First-principles data

clean (0001) surface of ruthenium, reaction [C2H3O2]* + HfCp2Cl2 → Cl* + [C2H3O2]Hf(C5H5)2Cl* (HfCp2Cl2 = dichlorobis(cyclopentadienyl)hafnium) at a full inhibitor layer of acetic acid (bound by AcOH → C2H3O2* + ½ H2; 7.6 per nm²), less one molecule per cell,, in-plane cell area 1.57 nm², pressure of the gas 10 Pa by transition-state theory on rev-vdW-DF2//r2SCAN+rVV10 (remark: not checked against measurements; from a constrained structure, not a true saddle; with estimated vibrations) → log10 of the net rate per site in s⁻¹, ignoring competing reactions (150 °C) -22.4, log10 of the net rate per site in s⁻¹, ignoring competing reactions (250 °C) -18.6, log10 of the net rate per site in s⁻¹, ignoring competing reactions (350 °C) -15.9
dried amorphous SiO2 surface exposing strained Si sites (free OH density 1.4 nm⁻²), reaction MoOCl4 → MoOCl2* + Cl* + Cl* (in which further bonds part too, opening one of the surface's Si-O bonds), in-plane cell area 1.45 nm², pressure of the gas 10 Pa by transition-state theory on r2SCAN+rVV10 (remark: this method missed its lab check on sticking probabilities; a lower path may exist; one patch of a glass that a learned potential made; other bonds change too; the slab has a lower form; with estimated vibrations) → log10 of the net rate per site in s⁻¹, ignoring competing reactions (150 °C) 4.2, log10 of the net rate per site in s⁻¹, ignoring competing reactions (250 °C) 4.2, log10 of the net rate per site in s⁻¹, ignoring competing reactions (350 °C) 4.1, log10 of the net rate per site in s⁻¹, ignoring competing reactions (450 °C) 3.9
NH2/NH-terminated amorphous Si3N4 (4.3 NH2/nm², 4.3 NH/nm²), reaction N-H* + hexyne → N-(hexyne·H)* (hexyne = 3-hexyne), in-plane cell area 1.16 nm², pressure of the gas 10 Pa by transition-state theory on HSE06-D3(BJ)//r2SCAN+rVV10 (remark: r2SCAN+rVV10 missed its lab check on sticking probabilities; its edge-sharing tetrahedra may be unusually reactive; one patch of a glass that a learned potential made; the slab has a lower form) → log10 of the net rate per site in s⁻¹, ignoring competing reactions (150 °C) -16.0, log10 of the net rate per site in s⁻¹, ignoring competing reactions (250 °C) -13.3, log10 of the net rate per site in s⁻¹, ignoring competing reactions (350 °C) -11.4, log10 of the net rate per site in s⁻¹, ignoring competing reactions (450 °C) -10.0
clean (110) surface of tungsten, reaction [C5H4N]* + Hf(MeCp)2Me(OMe) → Me* + [C5H4N]Hf(MeCp)2(OMe)* (Hf(MeCp)2Me(OMe) = methoxo(methyl)bis(methylcyclopentadienyl)hafnium) at a full inhibitor layer of pyridine (bound by pyridine → C5H4N* + ½ H2; 4.7 per nm²), less one molecule per cell,, in-plane cell area 1.48 nm², pressure of the gas 10 Pa by transition-state theory on r2SCAN+rVV10 (remark: not checked against measurements; from a constrained structure, not a true saddle; the product can fall back, so it assumes a further step that takes 1 s; the top may be a constrained point on the way into the layer; with estimated vibrations) → log10 of the net rate per site in s⁻¹, ignoring competing reactions (150 °C) -8.3, log10 of the net rate per site in s⁻¹, ignoring competing reactions (250 °C) -10.1, log10 of the net rate per site in s⁻¹, ignoring competing reactions (350 °C) -11.2